{"formula": "LiNbO3-type magnesium metasilicate", "lab value": "MgSiO3 (enstatite, Pbca): band gap 8.8 eV (300 K, normal-incidence specular reflectance)", "xc": "HSE06@PBE", "calculated VBM–CBM gap [eV]": 7.6}
{"formula": "monoclinic CdZn3SeSTe2", "sg": "Cm, monoclinic", "case": "point defect Br(S), 1 in every 4 substituted", "xc": "DFT (LDA)", "remark": "doubtful: it includes the strain energy of another functional's geometry", "substitutional energy [eV]": 1.1}
{"formula": "tetragonal molybdenum monoboride", "sg": "I4_1/amd, tetragonal", "case": "(110)-oriented surface, slab thickness = 4.4 Å", "xc": "DFT (LDA)", "electron work function [eV]": 5.1}
{"formula": "orthorhombic MoPt2", "sg": "Immm, orthorhombic", "case": "(010)-oriented surface, slab thickness = 5.9 Å", "xc": "PET-MAD-S 1.6 (machine-learned potential)", "E_surf [J m-2]": 3.0}
{"formula": "alpha-AgF2", "sg": "Pbca", "case": "sheet, 1 layer", "xc": "r2SCAN+D3(BJ)", "DOS within ~0.2 eV of EF [states/eV per atom]": 0.788}
{"formula": "MnP-type NiSi", "sg": "Pnma", "case": "(001) surface, 14.1 Å film", "lab value": "NiSi (Pnma): work function 4.84 eV", "xc": "DFT-PBE", "electron work function [eV]": 4.5}
{"formula": "Hf2N2S", "sg": "P63/mmc", "case": "F substituting for S, 1 in 6", "xc": "HSEsol", "remark": "doubtful", "total spin moment per cell [μ_B]": 0.000, "highest spin magnetic moment among all atomic sites [μ_B]": 0.000}
{"formula": "hexagonal Ta2VN3", "sg": "P-62m, hexagonal", "xc": "DFT-PBEsol", "DOS within ~0.2 eV of EF [states/eV per atom]": 0.203, "VRH shear modulus G [GPa]": 187.9, "Young's modulus (Voigt–Reuss–Hill average) [GPa]": 474.5, "elastic tensor component C11 [GPa]": 553.7, "elastic tensor component C12 [GPa]": 242.6, "elastic tensor component C13 [GPa]": 175.2}